AMSET without the carriers' screening of phonons (r2SCAN's bands fitted to HSE06's, with spin-orbit coupling) gives rhombohedral PbZnTe2 (R3m) (temperature: 600, bands: hse06, carriers: holes, doping: 19) an AMSET-predicted Seebeck coefficient α at nh = 10¹⁹ cm⁻³ and T = 600 K of 307 μV K⁻¹, a (S²σ)_max for hole doping (AMSET, T = 600 K) of 5.7 μW/(cm K²), an AMSET best-axis power factor S²σ at optimal hole doping at 600 K of 6.9 μW/(cm K²), a thermoelectric power factor (PF) anisotropy ratio, best/worst axis, with hole doping optimized for the best axis (AMSET, T = 600 K) of 1.9 and a maximum p-type thermoelectric figure of merit at 600 K (assumed κL) of 0.24.

r2SCAN+rVV10 gives Be4P2S (I-4m2) a computed Eg^dir of 1.85 eV.

r2SCAN+rVV10 predicts that monoclinic Ba(BrO3)2·H2O (Cc) has a crystallographic density Dx of 4.07 g cm⁻³, an energy relative to the most stable decomposition products of 80 meV per atom and a cohesive energy Ec of 3.36 eV per atom. When Ba(BrO3)2(H2O) (C2/c) is measured, the density is 3.95 g/cm³.

r2SCAN+rVV10 predicts that ThMg4As4 (R-3m) has a volume of 22.5 A^3/atom.

r²SCAN gives LiZnInP2 (P-4m2) (temperature: 300) a c-axis lattice thermal conductivity at room temperature from the Boltzmann transport equation with r2SCAN of 14.12 W/mK.

r²SCAN gives trigonal Hf4ZrAl3C7 (P3m1) a B0 of 216 GPa.

r²SCAN gives tetragonal Ag2AlBSe4 (I-4) a volume of 21.8 A^3/atom.

r²SCAN predicts that trigonal Y4Si12O5 (P-3m1) has a volume of 17.6 A^3/atom.

r2SCAN+U predicts that the (1 0 -1) monoclinic NaCuO2 surface (C2/m) has an E_surf of 0.34 J m-2.

r²SCAN gives Ru2Al4Si (Pnma) a shear modulus of 89 GPa and a Young's modulus of 222 GPa.

r²SCAN predicts that AlVO4 (P2/c) has a computed Eg^dir of 1.84 eV.

HSE gives ZnRh2O4 (Fd-3m) a computed Eg^dir of 2.90 eV. When ZnRh2O4 (Fd-3m) is measured, the band gap is 2.1 eV (normal spinel, approximate; ligand-field gap).

r²SCAN gives the (1 0 0) tetragonal LiGa2Al surface (P4/mmm) a workfunction of 3.89 eV.

r²SCAN predicts that CaB2O4 (P63) has a frequency of the highest optical mode at q = 0 neglecting LO–TO splitting of 1255 cm-1, an IR intensity ratio I_max(770–1250 cm⁻¹)/I_total(full spectrum) of 20 %, an integrated intensity of the strongest infrared band in the 770–1250 cm⁻¹ region of 1344 km/mol per formula unit, an integrated infrared intensity per unit volume over the 770–1250 cm⁻¹ region of 82.79 km/mol per Å³ and a wavenumber of the most intense infrared band in the 770–1250 cm⁻¹ region of 869 cm-1.

r²SCAN gives monoclinic Sr4CdSi (P2_1/m) a magnetization M of 0.00 Bohr magnetons per atom.

r2SCAN+rVV10 gives the (110) surface of InAl4N5 (Cmc21) an E_surf of 2.37 J m-2.

HSE predicts that CsGaP2 (P21) has a computed Eg^dir of 2.70 eV.

r²SCAN gives monoclinic Zn3HfNbN5 (P2_1) an enthalpy of formation of -0.82 eV per atom.

r²SCAN gives monoclinic PtPSCl (Pc) a B0 of 30 GPa.

HSE predicts that tetragonal CuPdO2 (I4_122) (temperature: 300) (remark: without scattering by spins) has a largest eigenvalue of the κl tensor at room temperature (HSE06 + BTE) of 77.29 W/mK, an isotopically pure mean κL at room temperature (HSE06, BTE) of 80.84 W/mK, a BTE-calculated a-axis lattice thermal conductivity κL at room temperature at the HSE06 level of 77.29 W/mK, a HSE06-BTE κl ∥ b at room temperature of 77.29 W/mK and a c-axis κl at room temperature obtained by solving the BTE at the HSE06 level of 72.51 W/mK.

HSE predicts that Pb7Sb2F20 (Imm2) has a computed Eg^dir of 5.77 eV and a computed SOC-corrected band gap of 5.32 eV.

r²SCAN gives the (3 1 1) cubic MoRuGe surface (F-43m) an E_surf of 2.24 J m-2.

r²SCAN predicts that Mg8Cu2AgIn3 (Cmmm) has a magnetization M of 0.00 Bohr magnetons per atom.

r²SCAN predicts that hexagonal Ba3IrN3 (P6_3/m) has a B0 of 57 GPa.

r2SCAN+rVV10 gives orthorhombic Nd2MnTe7 (Cmcm) an enthalpy of formation of -1.04 eV per atom.

r2SCAN+U predicts that Cs5Tl3Ni8Cr12O48 (R3) (remark: the magnetic order is undecided) has a maximum local moment m_max of 1.70 Bohr magnetons, a net magnetization of 0.00 T and a lowest energy among non-FM spin configurations, referenced to FM of -1 meV per magnetic atom.

r²SCAN gives cubic Hf3NbN4 (Pm-3m) a crystallographic density Dx of 12.48 g cm⁻³, an energy relative to the most stable decomposition products of 86 meV per atom, a cohesive energy Ec of 7.27 eV per atom and a DOS at EF of 0.36 per eV per atom.

r²SCAN gives bcc Au a crystallographic density Dx of 18.56 g cm⁻³, an energy relative to the most stable decomposition products of 20 meV per atom, a cohesive energy Ec of 3.40 eV per atom and a DOS at EF of 0.27 per eV per atom. Measurements on Au (fcc, Fm-3m) find a density of 19.28 g/cm³ (293 K, X-ray diffraction) and a cohesive energy of 3.81 eV per atom.

r²SCAN predicts that 3C-SiC (F-43m) (temperature: 300, carriers: electrons, doping: 19) has a best-to-worst-axis S²σ ratio at room temperature from AMSET, at the electron concentration that maximizes the best-axis S²σ of 1.0, a peak n-type ZT at room temperature with an assumed lattice thermal conductivity of 0.76, a deformation potential constant E1 for electrons of 3.7 eV, an electronic relative permittivity εel provided to AMSET of 6.5, a static dielectric constant used in AMSET of 9.8 and a ħω_po of 121 meV.

r²SCAN gives tetragonal Sr2Mg2Ta3Fe2Ni2Sb5S2 (I-4m2) an enthalpy of formation of -0.77 eV per atom.

r2SCAN+U gives rhombohedral RaNiO3 (R-3m) a crystallographic density Dx of 8.24 g cm⁻³ and an energy relative to the most stable decomposition products of 104 meV per atom.

r²SCAN predicts that rhombohedral ThMgAsN (R-3m) has a B0 of 93 GPa.